Calculated properties

PBE run on La2Ir2I (P6_3/mmc, no. 194) (remark: without LO-TO splitting) finished: highest phonon wavenumber at q = 0 (without LO–TO splitting) = 209 cm-1
PET-MAD-S 1.6 (machine-learned potential) run on WMo3N4 (P-3m1, no. 164), +1% uniaxial strain along [1-100] finished: cell volume per atom = 10 Å³/atom